First-principles data

amorphous indium-zinc oxide (1:5 In:Zn), Zn atom (neighbours O at 1.94, 1.95 and 2.02 Å; H at 1.77 Å; nearest metal Zn at 2.70 Å; 1.77 Å from the defect) at an O vacancy holding one H (charge +1; as H on metal; the missing O was bonded to 4 Zn; nearest metals Zn at 1.9 Å, Zn at 1.9 Å, Zn at 2.1 Å, Zn at 2.6 Å and Zn at 3.2 Å) by r2SCAN ΔSCF (remark: not checked against measurements; a learned potential made the glass; without the cell's charged background, about 0.2 eV higher per unit of positive charge) -> EB(Zn 2p) − ⟨EB(Zn 2p, defect-free film)⟩ 0.67 eV
amorphous indium-zinc oxide (1:3 In:Zn), Zn atom (neighbours O at 1.89, 1.93, 1.96 and 2.06 Å; nearest metal Zn at 2.68 Å; 2.51 Å from the defect) at interstitial H (charge +1; as a hydroxyl; nearest metals Zn at 2.3 Å, Zn at 2.5 Å, Zn at 2.5 Å, Zn at 2.5 Å and In at 2.6 Å) by LAK ΔSCF on r2SCAN geometries (remark: not checked against measurements; a learned potential made the glass; without the cell's charged background, about 0.2 eV higher per unit of positive charge) -> EB(Zn 2p) − ⟨EB(Zn 2p, defect-free film)⟩ 0.28 eV
amorphous Ga-Zn oxide (Ga:Zn = 1:5), Zn atom (neighbours O at 1.92, 1.97 and 1.98 Å; H at 1.66 Å; nearest metal Zn at 2.52 Å; 1.66 Å from the defect) at interstitial H (charge -1; as H on metal; nearest metals Zn at 1.7 Å, Zn at 1.7 Å, Ga at 2.9 Å, Zn at 3.2 Å and Zn at 3.2 Å) by LAK ΔSCF on r2SCAN geometries (remark: not checked against measurements; a learned potential made the glass; usually not the lowest form at this charge; without the cell's charged background, about 0.2 eV higher per unit of positive charge) -> EB(Zn 2p) − ⟨EB(Zn 2p, defect-free film)⟩ -0.37 eV
amorphous In-Zn oxide (In:Zn = 1:2), Zn atom (with a share of the trapped electrons; neighbours O at 1.94, 1.99 and 2.17 Å; nearest metal Zn at 2.44 Å; 1.83 Å from the defect) at an O vacancy holding one H (charge -1; as H on metal; the missing O was bonded to 4 Zn; nearest metals Zn at 1.8 Å, Zn at 1.8 Å, Zn at 2.0 Å, Zn at 2.1 Å and Zn at 2.9 Å) by r2SCAN ΔSCF (remark: not checked against measurements; a learned potential made the glass; it may ionize in a larger cell; metals trap two of the electrons, and in HSE06 such forms are almost never as stable as charge +1; without the cell's charged background, about 0.2 eV higher per unit of positive charge) -> EB(Zn 2p) − ⟨EB(Zn 2p, defect-free film)⟩ 0.24 eV
amorphous gallium-zinc oxide (1:2 Ga:Zn), Zn atom (with a share of the trapped electrons; neighbours O at 1.95, 1.95 and 2.02 Å; nearest metal Ga at 2.51 Å; 1.42 Å from the defect) at an O vacancy (charge 0; the missing O was bonded to 1 Ga and 3 Zn; nearest metals Zn at 1.4 Å, Ga at 1.7 Å, Zn at 1.9 Å, Zn at 2.4 Å and Zn at 3.4 Å) by r2SCAN ΔSCF (remark: not checked against measurements; a learned potential made the glass) -> EB(Zn 2p) − ⟨EB(Zn 2p, defect-free film)⟩ -0.32 eV